{"formula": "CaPbHg3Cl12", "sg": "C2", "xc": "HSE06+D3", "volume [Å³/atom]": 28.0}
{"formula": "hexagonal Ca5Bi3", "sg": "No. 193", "xc": "DFT (r2SCAN)", "volume [Å³/atom]": 32.6}